crystal; space group; case; functional; E_vac − E_VBM [eV]
LiBaBi; P4/nmm; (100) surface, 14.9 Å film; DFT-PBEsol; 2.83
(010)-oriented CaZrO3 surface; No. 63; film 20.7 angstroms in thickness; DFT-r2SCAN; 3.15